AgF<sub>6</sub>NiRb<sub>2</sub> (space group #225), (110)-oriented surface, thickness t = 11.9 Å by optB88-vdW (remark: doubtful: it includes the strain energy of another functional's geometry) => surface energy 0.7 J/m²
Y2NiAl8 (space group P4/mmm), neutral Al-on-Y antisite, 33-atom cell by GGA-PBEsol => density of states within about 0.4 eV of the Fermi level 0.343 states/eV per atom
Mo<sub>4</sub>NbW (space group #35), (100)-oriented surface, thickness t = 9.5 Å by r2SCAN+SOC => work function 4.0 eV
Br<sub>4</sub>CsTl (space group #19), substitutional selenium on the bromine site (site 1 of 4), x_Se = 3.12% by HISS => computed widest gap near the Fermi level 2.457 eV, computed gap between filled and empty levels 2.457 eV, net spin moment of the cell 1 μB, largest spin moment on one atom 0.621 μB
Pd<sub>2</sub>Se<sub>3</sub>Tl (space group #164), substitutional iridium on the palladium site (6-fold site), substituted fraction x = 1/12 by HSE06 (remark: doubtful) => computed widest gap near the Fermi level 0.239 eV
C<sub>3</sub>Nb<sub>2</sub>Ta<sub>3</sub>Ti (space group #156), substitutional tungsten on the tantalum site (site 1 of 3), substituted fraction x = 1/12 by HSE12 => density of states within about 0.4 eV of the Fermi level 0.268 states/eV per atom
CNO<sub>2</sub>Y<sub>4</sub> (space group #139) by r²SCAN => density of states within about 0.4 eV of the Fermi level 0.192 states/eV per atom
AuPt<sub>2</sub>Zn<sub>7</sub> (space group #156), substitutional aluminum on the platinum site (8-fold site), substituted fraction x = 1/6 by r2SCAN+rVV10 => substitution energy 1.7 eV
RhTa<sub>4</sub>V<sub>3</sub> (space group #123), substitutional iron on the vanadium site (site 3 of 3), substituted fraction x = 1/12 by GGA-PBEsol => substitution energy -0.4 eV
Ge<sub>2</sub>ScY<sub>2</sub> (space group #127), (100)-oriented surface, thickness t = 14.5 Å by r2SCAN+SOC (remark: doubtful: it includes the strain energy of another functional's geometry) => surface energy 1.6 J/m²
AlN<sub>4</sub>NbW<sub>2</sub> (space group #156), (11-20)-oriented surface, thickness t = 4.5 Å by r²SCAN => ionization energy 3.4 eV
ordered In<sub>0.75</sub>Al<sub>0.25</sub>P (space group #166) by GGA-PBEsol => density of states within about 0.4 eV of the Fermi level 0.432 states/eV per atom